First-principles data

At the r2SCAN level, a neutral Zn-on-Ag antisite in Mg3Y3Ag2Zn (P31m) (27-atom cell) shows a mean density of states in a window of roughly ±0.4 eV centred on EF of 0.714 states/eV per atom.
At the r2SCAN level, a neutral Ti_La center in LaTi2Rh2 (I4/mmm) (supercell size: 25 atoms) (remark: doubtful: a missing or small moment may come from starting with too little spin, or none) shows a mean density of states in a window of roughly ±0.4 eV centred on EF of 0.950 states/eV per atom.
At the r2SCAN+rVV10 level, ordered Ba0.5Ca0.5PtGa (P-3m1) shows a mean density of states in a window of roughly ±0.4 eV centred on EF of 0.556 states/eV per atom.
According to OFR2, an I_Se center in TiSe (P-6m2) (1 of 18 replaced) has a mean density of states in a window of roughly ±0.4 eV centred on EF of 0.438 states/eV per atom.